Simulation summary

r2SCAN meta-GGA predicts that orthorhombic Ta2Mo (space group Fmmm) has a mass density of 14.77 g/cm^3, an avg. NN distance rNN of 2.715 angstrom, a unit cell dimension a of 3.228 angstrom, a unit-cell edge length b of 4.734 angstrom, a cell parameter along the c axis of 13.47 angstrom and an average Ta-site bond length (14 nearest neighbors) of 3.016 angstrom. PET-OMat-S (machine-learned potential) predicts that Fe5NiGa2 (space group I4/mmm) has a heat of formation of -0.14 eV atom⁻¹. MACE-MPA-0 (machine-learned potential) predicts that Zr4NiGe (space group I422) has a VRH shear modulus G of 42.61 GPa, a polycrystalline Young's modulus (Hill) of 113.4 GPa, a stiffness matrix element C11 of 165.8 GPa, a stiffness matrix element C12 of 92.62 GPa, a stiffness matrix element C13 of 83.59 GPa and a stiffness matrix element C33 of 153.6 GPa. MACE-MPA-0 (machine-learned potential) predicts that WAl4 (space group I4/m) has a heat of formation of -0.18 eV atom⁻¹.